DFT results

1. BaPdPt2O6 (space group Cmmm): GAM calculated band-gap energy 0.00 eV
2. tetragonal PtPd2Li (space group P4/mmm, No. 123): r2SCAN-L near-Fermi-level density of states (DOS, window half-width ≈ 0.2 eV) 0.851 states/eV per atom, Fermi velocity averaged over the Fermi surface 3.544 10⁵ m/s
3. rhombohedral TaBTe (space group R-3m, No. 166): HSE06+D3(BJ) c33 169.0 GPa, c44 78.27 GPa, Hill-averaged Poisson ratio 0.158
4. cubic GaAl6BN8 (space group F-43m, No. 216), at 1.5 GPa: HSE06 calculated band-gap energy 4.50 eV
5. 2H-SiC, +1.6% biaxial strain in the (11-20) plane: PBEsol frequency of the lowest Γ-point optical mode (negative values denote imaginary frequencies) 252.6 cm-1, orientationally averaged electronic relative permittivity εr,∞ 7.238, long-wavelength refractive index n∞ averaged over polarisation directions 2.690 [experimental value: unstrained SiC (2H, P63mc): electronic permittivity = 6.84 (along c), refractive index = 2.6686 (at 500 nm)]
6. rhombohedral RuCuBi2O6 (space group R3, No. 146), at 4 GPa: PET-OMat-S (machine-learned potential) (remark: not the ground state; without LO-TO splitting) highest phonon wavenumber at q = 0 (without LO–TO splitting) 582 cm-1
7. orthorhombic ScInAuAl (space group Pmmm, No. 47): r2SCAN near-Fermi-level density of states (DOS, window half-width ≈ 0.2 eV) 0.398 states/eV per atom
8. Sc4Ru3In (space group P4/mmm): PBEsol near-Fermi-level density of states (DOS, window half-width ≈ 0.2 eV) 0.560 states/eV per atom, Hill shear modulus 53.02 GPa, VRH-averaged elastic modulus E 140.4 GPa, c11 204.6 GPa, c12 105.5 GPa, c13 99.36 GPa
9. orthorhombic Zn2Cd2SeTe3 (space group Amm2, No. 38): PET-MAD-S 1.6 (machine-learned potential) formation enthalpy -0.62 eV per atom
10. monoclinic PtPdSn (space group C2/m, No. 12): optPBE-vdW formation enthalpy -0.38 eV per atom
11. rhombohedral Zr3TiTe8 (space group R-3m, No. 166): r2SCAN (remark: doubtful: it includes the strain energy of another functional's geometry) formation enthalpy -0.99 eV per atom
12. rhombohedral In5Ga2Sb3As4 (space group R3m, No. 160), -3.6% uniaxial strain along [0001]: BEEF-vdW (remark: without LO-TO splitting) highest phonon wavenumber at q = 0 (without LO–TO splitting) 233 cm-1
13. monoclinic B4As3P (space group Cm, No. 8): r2SCAN theoretical density 4.718 g/cm^3, mean NN distance 2.017 Å, unit-cell parameter a 12.42 Å, b lattice parameter 3.322 Å, length of lattice vector c 5.754 Å, β angle of the conventional unit cell 117.6 °
14. rhombohedral MgHg6Se5Te2 (space group R3m, No. 160): PBEsol atomic volume 30.1 Å³/atom
15. cubic Rb2PdH6 (space group Fm-3m, No. 225), -1.6% uniaxial strain along [110]: M05-2X calculated Eg (direct) 6.646 eV
16. Ga6AlAsSb6 (space group Imm2), -1% uniaxial strain along [100]: PET-OMAD-S (machine-learned potential) (remark: without LO-TO splitting) highest phonon wavenumber at q = 0 (without LO–TO splitting) 322 cm-1